Relaxed structures from a DFT study of the reaction Al-N-H* + AlMe3 → Al-N-AlMe2* + CH4 (next cycle's ligand exchange; following N-H* + AlMe3 → N-AlMe2* + CH4 and then N-AlMe2* + NH3 → N-AlMe(NH2)* + CH4 and then N-AlMe(NH2)* + NH3 → N-Al(NH2)2* + CH4; the grafted Al is bonded to one N and two NH2 of the surface) on β-Si3N4(0001) with 6.0 NH2 and 6.0 NH per nm²

They can include metastable forms, forms that only their symmetry keeps from distorting, and reference structures, such as a clean host or a free molecule. Many lattices were held, and may come from another functional. Learned potentials proposed many of the starting structures, and made any amorphous part.

A slab (2 Al, 3 C, 57 H, 71 N and 45 Si atoms), relaxed in r2SCAN+rVV10 with the first 60 atoms held:
178
Lattice="13.1581 0 0 -6.5791 11.3953 0 0 0 27.5" pbc="T T F"
H 10.907 0.976 6
H 6.859 1.361 6
H 1.971 1.461 6
H 4.328 4.775 6
H 0.28 5.159 6
H 8.55 5.26 6
H -2.251 8.573 6
H 6.859 8.958 6
H 1.971 9.058 6
H 4.546 1.866 6.36
H -0.657 2.727 6.36
H 9.268 3.005 6.359
H -2.033 5.664 6.36
H 5.922 6.525 6.36
H 2.69 6.803 6.359
H 4.546 9.463 6.36
H -0.657 10.323 6.36
H -3.89 10.602 6.359
N 8.772 0 7.197
Si 10.487 0.212 7.197
Si 7.731 1.378 7.197
Si 1.52 2.207 7.197
N -0.203 2.392 7.197
N 4.609 2.426 7.197
N 8.752 2.779 7.197
N 2.193 3.798 7.197
Si 3.908 4.011 7.197
Si 1.152 5.177 7.197
Si 8.099 6.006 7.197
N -1.97 6.225 7.197
N 6.376 6.19 7.197
N 2.173 6.577 7.197
N -4.386 7.597 7.197
Si -2.672 7.809 7.197
Si 7.731 8.975 7.197
Si 1.52 9.804 7.197
N -0.203 9.989 7.197
N 4.609 10.023 7.197
N -4.406 10.375 7.197
N 4.386 0 8.649
N 10.985 1.02 8.649
N 1.97 1.372 8.649
N 6.782 1.406 8.649
Si 5.059 1.591 8.649
Si -1.152 2.42 8.649
Si 9.251 3.586 8.649
N -2.193 3.798 8.649
N 4.406 4.818 8.649
N 0.203 5.205 8.649
N 8.549 5.171 8.649
Si -1.52 5.39 8.649
Si 5.427 6.218 8.649
Si 2.672 7.384 8.649
N 4.386 7.597 8.649
N -2.173 8.617 8.649
N 1.97 8.969 8.649
N 6.782 9.003 8.649
Si 5.059 9.188 8.649
Si -1.152 10.017 8.649
Si -3.908 11.183 8.649
N 8.773 0.002 10.121
Si 10.496 0.2 10.096
Si 7.742 1.392 10.098
Si 1.506 2.205 10.102
N -0.215 2.401 10.089
N 4.613 2.407 10.09
N 8.755 2.799 10.095
N 2.194 3.797 10.134
Si 3.915 3.996 10.102
Si 1.158 5.186 10.102
Si 8.085 6.011 10.103
N -1.962 6.214 10.094
N 6.358 6.194 10.103
N 2.186 6.586 10.095
N -4.388 7.603 10.134
Si -2.666 7.799 10.104
Si 7.729 8.988 10.104
Si 1.51 9.809 10.09
N -0.216 9.978 10.097
N 4.613 10.008 10.1
N -4.402 10.387 10.095
N 10.989 1.019 11.531
N 6.794 1.412 11.545
Si 5.078 1.558 11.536
Si -1.166 2.418 11.547
Si 2.675 7.397 11.549
N 1.973 8.975 11.534
N 1.955 1.367 11.554
Si 9.24 3.613 11.555
N -2.197 3.807 11.646
N 4.412 4.796 11.563
N 0.216 5.229 11.558
N 8.533 5.19 11.558
Si -1.507 5.393 11.559
Si 5.416 6.208 11.567
N -2.167 8.591 11.565
N 6.782 9.016 11.558
Si 5.054 9.219 11.596
Si -1.145 9.982 11.569
Si -3.908 11.19 11.557
N -2.184 11.366 11.646
N 4.388 7.602 11.675
N -0.146 2.446 12.919
N 4.549 2.405 12.905
N 8.724 2.759 12.938
N -2.025 6.252 12.945
N 2.179 6.527 12.941
N -4.41 10.324 12.949
Si 10.498 0.238 13.001
Si 7.714 1.384 13.014
Si 1.543 2.21 13.012
Si 3.907 3.973 13.002
Si 1.148 5.16 13.018
Si 8.114 6.001 13.033
N 6.419 6.201 12.953
Si -2.691 7.823 13.03
Si 7.716 8.963 13.004
Si 1.589 9.847 12.971
N -0.118 9.986 12.953
N 4.54 10.051 12.982
N 8.783 0.039 13.149
N 2.2 3.801 13.172
N 8.754 7.6 13.188
H 4.151 1.779 13.605
H 9.501 2.685 13.597
H -0.463 3.16 13.579
H -2.441 5.613 13.624
H 2.925 6.497 13.636
H -3.63 10.235 13.606
H -0.449 10.685 13.624
H 5.982 6.617 13.772
N 10.912 1.21 14.353
N 6.717 1.268 14.415
N 2.108 1.39 14.421
N 0.147 5.085 14.421
N 8.681 5.187 14.439
H 1.956 8.047 14.425
N -2.266 8.741 14.426
N 2.256 9.02 14.382
N 6.681 9.093 14.44
H 1.878 0.413 14.534
H 11.834 1.597 14.47
N 4.425 4.715 14.471
H 6.033 1.993 14.582
H 8.41 4.227 14.597
H 5.423 4.723 14.647
H -0.527 5.827 14.554
H -1.291 8.955 14.585
Al 4.365 9.091 14.581
H 6.817 10.016 14.843
H 4.404 6.535 14.99
H 10.331 1.248 15.178
H 6.893 8.405 15.159
H 1.922 9.472 15.237
H 7.201 1.012 15.268
H 2.035 1.901 15.289
H 3.935 4.362 15.284
H 0.633 4.872 15.282
H 8.698 5.723 15.296
H -2.724 8.461 15.284
N 4.549 7.46 15.386
H 4.861 11.086 15.884
N 4.409 10.21 16.149
H 4.101 7.437 16.299
H 0.559 10.341 16.355
H 8.91 1.811 16.477
H 5.063 9.739 16.776
H 1.163 8.876 17.143
C 1.199 9.973 17.17
C 9.466 1.387 17.326
H 10.435 1.906 17.357
Al 3.007 10.791 17.459
H 0.666 10.254 18.091
H 8.924 1.73 18.218
H 3.916 9.057 19.182
C 3.795 10.149 19.158
H 4.787 10.575 19.36
H 3.174 10.402 20.026

A slab (2 Al, 3 C, 57 H, 71 N and 45 Si atoms), relaxed in r2SCAN+rVV10 with the first 60 atoms held:
178
Lattice="13.1581 0 0 -6.5791 11.3953 0 0 0 27.5" pbc="T T F"
H 10.907 0.976 6
H 6.859 1.361 6
H 1.971 1.461 6
H 4.328 4.775 6
H 0.28 5.159 6
H 8.55 5.26 6
H -2.251 8.573 6
H 6.859 8.958 6
H 1.971 9.058 6
H 4.546 1.866 6.36
H -0.657 2.727 6.36
H 9.268 3.005 6.359
H -2.033 5.664 6.36
H 5.922 6.525 6.36
H 2.69 6.803 6.359
H 4.546 9.463 6.36
H -0.657 10.323 6.36
H -3.89 10.602 6.359
N 8.772 0 7.197
Si 10.487 0.212 7.197
Si 7.731 1.378 7.197
Si 1.52 2.207 7.197
N -0.203 2.392 7.197
N 4.609 2.426 7.197
N 8.752 2.779 7.197
N 2.193 3.798 7.197
Si 3.908 4.011 7.197
Si 1.152 5.177 7.197
Si 8.099 6.006 7.197
N -1.97 6.225 7.197
N 6.376 6.19 7.197
N 2.173 6.577 7.197
N -4.386 7.597 7.197
Si -2.672 7.809 7.197
Si 7.731 8.975 7.197
Si 1.52 9.804 7.197
N -0.203 9.989 7.197
N 4.609 10.023 7.197
N -4.406 10.375 7.197
N 4.386 0 8.649
N 10.985 1.02 8.649
N 1.97 1.372 8.649
N 6.782 1.406 8.649
Si 5.059 1.591 8.649
Si -1.152 2.42 8.649
Si 9.251 3.586 8.649
N -2.193 3.798 8.649
N 4.406 4.818 8.649
N 0.203 5.205 8.649
N 8.549 5.171 8.649
Si -1.52 5.39 8.649
Si 5.427 6.218 8.649
Si 2.672 7.384 8.649
N 4.386 7.597 8.649
N -2.173 8.617 8.649
N 1.97 8.969 8.649
N 6.782 9.003 8.649
Si 5.059 9.188 8.649
Si -1.152 10.017 8.649
Si -3.908 11.183 8.649
N 8.774 0.002 10.121
Si 10.497 0.202 10.096
Si 7.742 1.393 10.099
Si 1.508 2.206 10.102
N -0.215 2.401 10.089
N 4.613 2.405 10.092
N 8.757 2.8 10.097
N 2.192 3.796 10.126
Si 3.914 3.996 10.107
Si 1.158 5.184 10.101
Si 8.086 6.012 10.102
N -1.961 6.215 10.096
N 6.36 6.194 10.098
N 2.183 6.586 10.092
N -4.388 7.603 10.138
Si -2.665 7.799 10.105
Si 7.731 8.99 10.101
Si 1.51 9.81 10.088
N -0.216 9.977 10.099
N 4.612 10.009 10.1
N -4.401 10.388 10.098
N 10.995 1.018 11.532
N 6.796 1.405 11.546
Si 5.077 1.558 11.54
Si -1.159 2.419 11.548
Si 2.678 7.395 11.541
N 1.978 8.976 11.533
N 1.958 1.369 11.552
Si 9.244 3.617 11.556
N 4.408 4.793 11.563
N 0.221 5.239 11.561
N 8.538 5.195 11.56
Si -1.502 5.396 11.562
Si 5.41 6.2 11.555
N -2.168 8.59 11.57
N 6.778 9.016 11.552
Si 5.052 9.213 11.591
Si -1.145 9.983 11.572
Si -3.912 11.191 11.563
N -2.192 3.808 11.651
N 4.388 7.6 11.656
N -2.186 11.364 11.655
N -0.135 2.445 12.919
N 4.569 2.403 12.914
N 8.724 2.76 12.938
N 6.421 6.221 12.929
N -2.025 6.254 12.949
N 2.196 6.532 12.944
Si 10.506 0.24 13
Si 7.715 1.383 13.016
Si 1.558 2.22 13.013
Si 3.931 3.971 13.037
Si 1.165 5.16 13.016
Si 8.106 6.003 13.034
Si -2.691 7.824 13.035
Si 7.705 8.952 12.994
Si 1.594 9.85 12.964
N -0.113 9.984 12.957
N 4.552 10.048 12.988
N -4.43 10.322 12.953
N 2.213 3.809 13.145
N 8.791 0.038 13.154
N 8.752 7.601 13.207
H 4.171 1.778 13.614
H 9.497 2.696 13.602
H -0.449 3.161 13.578
H -2.43 5.612 13.631
H 2.958 6.53 13.623
H -3.659 10.249 13.621
H -0.439 10.691 13.623
H 5.912 6.525 13.754
N 10.926 1.205 14.355
N 6.728 1.258 14.422
N 2.124 1.417 14.423
N 0.168 5.086 14.422
N 8.648 5.187 14.449
H 1.93 8.032 14.369
N -2.262 8.743 14.431
N 2.258 8.999 14.376
N 6.649 9.059 14.448
H 11.839 1.618 14.458
N 4.512 4.538 14.54
H 1.88 0.461 14.621
H 6.029 1.964 14.605
H 8.378 4.228 14.609
H 5.523 4.456 14.604
H -0.501 5.827 14.576
H -1.286 8.965 14.577
Al 4.333 9.096 14.579
H 6.679 10.039 14.73
H 4.278 5.482 14.848
H 10.33 1.282 15.166
H 2.264 1.979 15.25
H 7.099 8.541 15.203
H 1.898 9.435 15.231
H 7.214 0.988 15.27
H 0.652 4.835 15.275
H 8.686 5.723 15.304
N 4.372 7.389 15.289
H -2.7 8.448 15.293
H 5.202 7.129 15.813
H 3.596 7.212 15.924
H 4.831 11.116 15.868
N 4.395 10.232 16.134
H 0.541 10.275 16.352
H 8.871 1.802 16.46
H 5.044 9.776 16.776
H 1.181 8.821 17.136
C 1.194 9.919 17.162
C 9.419 1.378 17.314
H 10.39 1.893 17.353
Al 2.982 10.785 17.447
H 0.66 10.187 18.086
H 8.87 1.722 18.202
C 3.789 10.156 19.142
H 3.948 9.068 19.154
H 4.764 10.617 19.351
H 3.157 10.377 20.01

A slab (2 Al, 2 C, 53 H, 71 N and 45 Si atoms), relaxed in r2SCAN+rVV10 with the first 60 atoms held:
173
Lattice="13.1581 0 0 -6.5791 11.3953 0 0 0 27.5" pbc="T T F"
H 10.907 0.976 6
H 6.859 1.361 6
H 1.971 1.461 6
H 4.328 4.775 6
H 0.28 5.159 6
H 8.55 5.26 6
H -2.251 8.573 6
H 6.859 8.958 6
H 1.971 9.058 6
H 4.546 1.866 6.36
H -0.657 2.727 6.36
H 9.268 3.005 6.359
H -2.033 5.664 6.36
H 5.922 6.525 6.36
H 2.69 6.803 6.359
H 4.546 9.463 6.36
H -0.657 10.323 6.36
H -3.89 10.602 6.359
N 8.772 0 7.197
Si 10.487 0.212 7.197
Si 7.731 1.378 7.197
Si 1.52 2.207 7.197
N -0.203 2.392 7.197
N 4.609 2.426 7.197
N 8.752 2.779 7.197
N 2.193 3.798 7.197
Si 3.908 4.011 7.197
Si 1.152 5.177 7.197
Si 8.099 6.006 7.197
N -1.97 6.225 7.197
N 6.376 6.19 7.197
N 2.173 6.577 7.197
N -4.386 7.597 7.197
Si -2.672 7.809 7.197
Si 7.731 8.975 7.197
Si 1.52 9.804 7.197
N -0.203 9.989 7.197
N 4.609 10.023 7.197
N -4.406 10.375 7.197
N 4.386 0 8.649
N 10.985 1.02 8.649
N 1.97 1.372 8.649
N 6.782 1.406 8.649
Si 5.059 1.591 8.649
Si -1.152 2.42 8.649
Si 9.251 3.586 8.649
N -2.193 3.798 8.649
N 4.406 4.818 8.649
N 0.203 5.205 8.649
N 8.549 5.171 8.649
Si -1.52 5.39 8.649
Si 5.427 6.218 8.649
Si 2.672 7.384 8.649
N 4.386 7.597 8.649
N -2.173 8.617 8.649
N 1.97 8.969 8.649
N 6.782 9.003 8.649
Si 5.059 9.188 8.649
Si -1.152 10.017 8.649
Si -3.908 11.183 8.649
N 8.772 0.002 10.124
Si 10.494 0.205 10.097
Si 7.742 1.394 10.099
Si 1.507 2.207 10.101
N -0.217 2.398 10.09
N 4.614 2.406 10.091
N 8.757 2.801 10.098
N 2.191 3.797 10.124
Si 3.912 3.996 10.108
Si 1.157 5.186 10.103
Si 8.085 6.009 10.103
N -1.961 6.215 10.096
N 6.361 6.192 10.096
N 2.183 6.586 10.093
N -4.388 7.602 10.139
Si -2.665 7.798 10.105
Si 7.734 8.989 10.1
Si 1.509 9.808 10.09
N -0.218 9.977 10.099
N 4.611 10.013 10.093
N -4.399 10.388 10.097
N 10.989 1.018 11.539
N 6.797 1.408 11.548
Si 5.077 1.564 11.54
Si 2.678 7.391 11.547
N 1.975 8.974 11.535
N 1.954 1.37 11.553
Si -1.16 2.418 11.551
Si 9.248 3.616 11.559
N -2.19 3.809 11.648
N 4.407 4.791 11.564
N 0.222 5.242 11.564
N 8.535 5.193 11.564
Si -1.5 5.396 11.563
Si 5.407 6.196 11.55
N 4.39 7.599 11.642
N -2.173 8.592 11.571
N 6.779 9.02 11.55
Si 5.052 9.208 11.572
Si -1.149 9.985 11.57
Si -3.911 11.196 11.56
N -2.186 11.369 11.652
N -0.143 2.434 12.925
N 4.569 2.41 12.912
N 8.744 2.751 12.943
N 6.415 6.223 12.925
N -2.035 6.254 12.946
Si 10.506 0.221 13.001
Si 7.723 1.383 13.012
Si 1.552 2.222 13.014
Si 3.92 3.977 13.043
Si 1.166 5.169 13.022
Si 8.099 6.007 13.034
N 2.204 6.532 12.95
Si -2.699 7.825 13.034
Si 7.705 8.964 12.993
Si 1.587 9.843 12.968
N -0.12 9.991 12.955
N 4.543 10.032 12.966
N -4.424 10.326 12.952
N 2.204 3.809 13.14
N 8.789 0.031 13.163
N 8.741 7.608 13.215
H 4.172 1.785 13.613
H 9.521 2.665 13.603
H -0.468 3.129 13.6
H -2.432 5.612 13.633
H -3.65 10.246 13.616
H -0.445 10.7 13.618
H 5.899 6.548 13.737
H 2.935 6.572 13.67
N 10.936 1.192 14.365
N 6.726 1.279 14.42
N 2.121 1.421 14.424
N 0.168 5.096 14.429
N 8.644 5.183 14.443
H 1.944 8.024 14.403
N -2.261 8.742 14.431
N 2.24 9.001 14.385
N 6.639 9.124 14.447
H 11.91 1.451 14.461
Al 4.433 9.013 14.515
H 1.911 0.457 14.62
H 6.026 1.995 14.564
H 8.381 4.215 14.566
N 4.464 4.535 14.559
H 5.475 4.54 14.645
H -0.496 5.845 14.571
H -1.28 8.953 14.555
H 6.7 10.112 14.701
H 4.121 5.425 14.931
H 10.544 0.901 15.249
H 2.281 1.983 15.248
H 7.052 8.605 15.221
H 1.867 9.422 15.234
H 7.227 1.081 15.276
H 0.674 4.891 15.282
H 8.623 5.701 15.31
N 4.372 7.347 15.288
H -2.677 8.422 15.297
H 5.266 6.882 15.432
N 4.237 9.89 16.25
H 3.501 10.575 16.398
H 1.349 7.445 16.656
H 5.068 10.291 16.676
Al 3.885 8.031 16.968
C 1.958 7.912 17.442
H 1.487 8.878 17.674
H 6.21 8.005 18.167
H 1.819 7.297 18.339
C 5.19 7.672 18.405
H 5.263 6.597 18.617
H 4.919 8.152 19.353

A slab (2 Al, 2 C, 53 H, 71 N and 45 Si atoms), relaxed in r2SCAN+rVV10 with the first 60 atoms held:
173
Lattice="13.1581 0 0 -6.5791 11.3953 0 0 0 27.5" pbc="T T F"
H 10.907 0.976 6
H 6.859 1.361 6
H 1.971 1.461 6
H 4.328 4.775 6
H 0.28 5.159 6
H 8.55 5.26 6
H -2.251 8.573 6
H 6.859 8.958 6
H 1.971 9.058 6
H 4.546 1.866 6.36
H -0.657 2.727 6.36
H 9.268 3.005 6.359
H -2.033 5.664 6.36
H 5.922 6.525 6.36
H 2.69 6.803 6.359
H 4.546 9.463 6.36
H -0.657 10.323 6.36
H -3.89 10.602 6.359
N 8.772 0 7.197
Si 10.487 0.212 7.197
Si 7.731 1.378 7.197
Si 1.52 2.207 7.197
N -0.203 2.392 7.197
N 4.609 2.426 7.197
N 8.752 2.779 7.197
N 2.193 3.798 7.197
Si 3.908 4.011 7.197
Si 1.152 5.177 7.197
Si 8.099 6.006 7.197
N -1.97 6.225 7.197
N 6.376 6.19 7.197
N 2.173 6.577 7.197
N -4.386 7.597 7.197
Si -2.672 7.809 7.197
Si 7.731 8.975 7.197
Si 1.52 9.804 7.197
N -0.203 9.989 7.197
N 4.609 10.023 7.197
N -4.406 10.375 7.197
N 4.386 0 8.649
N 10.985 1.02 8.649
N 1.97 1.372 8.649
N 6.782 1.406 8.649
Si 5.059 1.591 8.649
Si -1.152 2.42 8.649
Si 9.251 3.586 8.649
N -2.193 3.798 8.649
N 4.406 4.818 8.649
N 0.203 5.205 8.649
N 8.549 5.171 8.649
Si -1.52 5.39 8.649
Si 5.427 6.218 8.649
Si 2.672 7.384 8.649
N 4.386 7.597 8.649
N -2.173 8.617 8.649
N 1.97 8.969 8.649
N 6.782 9.003 8.649
Si 5.059 9.188 8.649
Si -1.152 10.017 8.649
Si -3.908 11.183 8.649
N 8.771 0.001 10.121
Si 10.494 0.201 10.095
Si 7.741 1.393 10.099
Si 1.507 2.207 10.102
N -0.215 2.401 10.089
N 4.612 2.407 10.092
N 8.756 2.798 10.095
N 2.193 3.798 10.133
Si 3.913 3.995 10.1
Si 1.158 5.188 10.104
Si 8.087 6.01 10.102
N -1.961 6.215 10.095
N 6.361 6.191 10.094
N 2.186 6.587 10.095
N -4.388 7.602 10.133
Si -2.666 7.799 10.104
Si 7.73 8.989 10.104
Si 1.509 9.807 10.092
N -0.217 9.979 10.099
N 4.612 10.008 10.102
N -4.402 10.389 10.097
N 10.983 1.025 11.528
N 6.792 1.416 11.546
Si 5.075 1.563 11.542
Si -1.164 2.419 11.547
Si 5.415 6.206 11.55
N 1.969 8.972 11.541
N 1.957 1.373 11.555
Si 9.245 3.61 11.557
N -2.193 3.809 11.645
N 4.413 4.795 11.557
N 0.219 5.236 11.562
N 8.532 5.184 11.557
Si -1.504 5.395 11.561
Si 2.678 7.396 11.55
N -2.169 8.593 11.565
N 6.782 9.016 11.556
Si 5.055 9.216 11.599
Si -1.15 9.986 11.569
Si -3.912 11.193 11.56
N 4.391 7.6 11.664
N -2.187 11.371 11.651
N -0.151 2.431 12.922
N 4.553 2.414 12.916
N 8.735 2.756 12.943
N 6.422 6.204 12.932
N -2.024 6.255 12.946
N -4.42 10.328 12.95
Si 10.501 0.24 12.995
Si 7.72 1.386 13.01
Si 1.539 2.211 13.017
Si 3.907 3.985 13.003
Si 1.151 5.162 13.024
Si 8.118 6.003 13.026
N 2.197 6.526 12.95
Si -2.693 7.825 13.03
Si 7.714 8.962 13.003
Si 1.582 9.85 12.972
N -0.125 9.988 12.956
N 4.551 10.054 12.987
N 8.783 0.035 13.136
N 2.201 3.802 13.175
N 8.754 7.601 13.181
H 4.135 1.787 13.605
H 9.513 2.659 13.605
H -0.499 3.093 13.616
H -2.434 5.617 13.628
H 2.991 6.427 13.584
H -3.652 10.257 13.621
H -0.453 10.692 13.623
H 6.007 6.775 13.66
N 10.871 1.231 14.364
N 6.726 1.269 14.417
N 2.104 1.392 14.427
N 4.421 4.784 14.446
N 0.154 5.1 14.428
N 8.667 5.195 14.442
H 1.907 8.051 14.424
N -2.276 8.741 14.429
N 2.23 9.019 14.4
N 6.676 8.998 14.435
H 11.853 1.403 14.536
H 1.825 0.431 14.565
H 6.035 1.992 14.566
H 8.417 4.228 14.588
H 5.427 4.819 14.568
H -0.529 5.833 14.56
H -1.303 8.959 14.59
Al 4.356 9.213 14.644
H 6.594 9.944 14.81
H 10.443 0.846 15.2
H 7.07 8.456 15.202
H 7.233 1.066 15.269
H 2.04 1.922 15.286
H 3.985 4.404 15.279
H 0.627 4.872 15.292
H 8.673 5.73 15.3
H -2.748 8.474 15.283
H 1.945 9.488 15.26
H 5.059 6.805 15.366
H 3.514 7.036 15.647
N 4.394 7.536 15.576
N 4.467 10.068 16.228
H 4.672 11.013 16.505
H 7.055 7.257 17.196
Al 4.78 8.569 17.255
H 7.381 8.97 17.477
C 6.685 8.155 17.72
H 2.421 8.062 18.232
C 3.453 8.002 18.605
H 6.824 7.942 18.786
H 3.613 6.97 18.942
H 3.485 8.625 19.507

A slab (2 Al, 2 C, 53 H, 71 N and 45 Si atoms), relaxed in r2SCAN+rVV10 with the first 60 atoms held:
173
Lattice="13.1581 0 0 -6.5791 11.3953 0 0 0 27.5" pbc="T T F"
H 10.907 0.976 6
H 6.859 1.361 6
H 1.971 1.461 6
H 4.328 4.775 6
H 0.28 5.159 6
H 8.55 5.26 6
H -2.251 8.573 6
H 6.859 8.958 6
H 1.971 9.058 6
H 4.546 1.866 6.36
H -0.657 2.727 6.36
H 9.268 3.005 6.359
H -2.033 5.664 6.36
H 5.922 6.525 6.36
H 2.69 6.803 6.359
H 4.546 9.463 6.36
H -0.657 10.323 6.36
H -3.89 10.602 6.359
N 8.772 0 7.197
Si 10.487 0.212 7.197
Si 7.731 1.378 7.197
Si 1.52 2.207 7.197
N -0.203 2.392 7.197
N 4.609 2.426 7.197
N 8.752 2.779 7.197
N 2.193 3.798 7.197
Si 3.908 4.011 7.197
Si 1.152 5.177 7.197
Si 8.099 6.006 7.197
N -1.97 6.225 7.197
N 6.376 6.19 7.197
N 2.173 6.577 7.197
N -4.386 7.597 7.197
Si -2.672 7.809 7.197
Si 7.731 8.975 7.197
Si 1.52 9.804 7.197
N -0.203 9.989 7.197
N 4.609 10.023 7.197
N -4.406 10.375 7.197
N 4.386 0 8.649
N 10.985 1.02 8.649
N 1.97 1.372 8.649
N 6.782 1.406 8.649
Si 5.059 1.591 8.649
Si -1.152 2.42 8.649
Si 9.251 3.586 8.649
N -2.193 3.798 8.649
N 4.406 4.818 8.649
N 0.203 5.205 8.649
N 8.549 5.171 8.649
Si -1.52 5.39 8.649
Si 5.427 6.218 8.649
Si 2.672 7.384 8.649
N 4.386 7.597 8.649
N -2.173 8.617 8.649
N 1.97 8.969 8.649
N 6.782 9.003 8.649
Si 5.059 9.188 8.649
Si -1.152 10.017 8.649
Si -3.908 11.183 8.649
N 8.769 0.002 10.125
Si 10.491 0.206 10.095
Si 7.738 1.394 10.1
Si 1.508 2.206 10.101
N -0.215 2.397 10.09
N 4.612 2.408 10.096
N 8.759 2.796 10.095
N 2.193 3.797 10.128
Si 3.914 4.001 10.11
Si 1.156 5.186 10.104
Si 8.091 6.006 10.101
N -1.955 6.216 10.095
N 6.364 6.195 10.1
N 2.181 6.585 10.094
N -4.385 7.6 10.129
Si -2.664 7.797 10.102
Si 7.732 8.982 10.098
Si 1.507 9.806 10.092
N -0.219 9.98 10.1
N 4.611 10.016 10.09
N -4.405 10.386 10.097
N 10.986 1.019 11.535
Si 5.068 1.563 11.548
Si -1.161 2.415 11.549
N 8.573 5.194 11.546
Si 2.677 7.39 11.549
N 1.968 8.971 11.54
N 6.772 8.993 11.547
N 1.949 1.365 11.554
N 6.789 1.415 11.55
Si 9.257 3.613 11.551
N -2.183 3.806 11.645
N 4.407 4.798 11.575
N 0.223 5.241 11.566
Si -1.5 5.396 11.563
Si 5.42 6.21 11.565
N 4.385 7.601 11.623
N -2.174 8.592 11.565
Si 5.046 9.205 11.566
Si -1.154 9.985 11.569
Si -3.922 11.186 11.562
N -2.196 11.367 11.657
N -0.157 2.427 12.932
N 4.54 2.395 12.932
N 8.748 2.749 12.934
N -2.031 6.253 12.948
Si 10.502 0.22 12.994
Si 7.728 1.383 13.005
Si 1.535 2.216 13.008
Si 3.905 3.973 13.024
Si 1.165 5.176 13.026
Si 8.1 5.992 13.017
N 6.412 6.184 12.954
N 2.207 6.533 12.955
Si -2.708 7.819 13.022
Si 7.689 8.944 12.995
Si 1.578 9.842 12.97
N -0.129 9.992 12.955
N 4.54 10.035 12.955
N -4.444 10.316 12.953
N 2.191 3.8 13.138
N 8.786 0.03 13.151
N 8.736 7.595 13.179
H 4.077 1.76 13.584
H 9.519 2.67 13.601
H -0.479 3.13 13.6
H -2.447 5.613 13.628
H -3.667 10.225 13.615
H -0.451 10.702 13.618
H 5.929 5.626 13.679
H 2.909 6.626 13.704
N 10.922 1.179 14.372
N 6.726 1.277 14.411
N 2.114 1.403 14.418
N 0.166 5.101 14.432
N 8.647 5.173 14.432
N -2.288 8.745 14.42
N 2.224 9.044 14.416
H 11.896 1.43 14.48
H 6.007 1.983 14.499
H 8.36 4.211 14.546
N 4.563 4.629 14.468
H -0.515 5.84 14.549
H 1.933 8.073 14.514
H -1.308 8.966 14.542
Al 4.436 9.018 14.498
N 6.635 9.081 14.452
H 1.871 0.434 14.559
H 6.775 10.029 14.801
H 4.161 5.469 14.901
H 5.234 6.865 15.061
H 10.527 0.859 15.246
H 4.782 3.934 15.17
N 4.347 7.336 15.213
H 6.976 8.451 15.177
H 1.877 9.538 15.236
H 7.229 1.151 15.28
H 2.081 1.939 15.275
H 0.676 4.94 15.292
H 8.536 5.695 15.292
H -2.698 8.414 15.284
N 4.351 9.855 16.263
H 3.566 10.45 16.512
H 5.175 10.339 16.609
Al 4.209 7.962 16.965
H 1.591 8 17.15
H 6.744 7.94 17.615
C 2.435 7.787 17.821
C 5.804 7.621 18.09
H 2.279 6.76 18.177
H 5.923 6.551 18.306
H 2.31 8.432 18.699
H 5.765 8.125 19.063
